First-principles data

Formula & Symmetry & Case & Functional & Smaller of the magnetic-ion shares of the valence and conduction band edge states in DMFT, taken as 0 when no gap exists or a wide band sets it [%] \\
\hline
hexagonal Nb$_{7}$S$_{2}$Se$_{14}$Ti$_{2}$W & P$\bar{6}$m2 & double counting: fixed, bands: r2scan, kelvin: 600 & r2SCAN+DMFT at 600 K with a fixed double counting & 0.00 \\